[r²SCAN on HSE06 geometries] zinc-blende GaP (F-43m), Cu on Ga's site, charge 0, spin 1, about C3v symmetry, nucleus: Ga with 4 P at 2.36 to 2.38 Å, 3.81 Å from the atom with the most spin, mean of 6 alike (remark: sensitive to the k-mesh): integrated spin magnetization in the atom's Voronoi volume = 0.013 electrons
[HSE06] ordered Hf₀.₅Zr₀.₅O₂ (Pc, #7), complex formed by a La-for-Hf substitution and a W-for-Hf substitution (La_Hf–W_Hf), polar orthorhombic phase, Hf and Zr in alternate (001) planes, charge -1, spin 1, about C1 symmetry, nucleus: Hf with 7 O at 2.04 to 2.24 Å, 3.46 Å from the atom with the most spin: integrated spin magnetization in the atom's Voronoi volume = 0.003 electrons, d-projected spin magnetization within the atom's PAW sphere = 0.002 electrons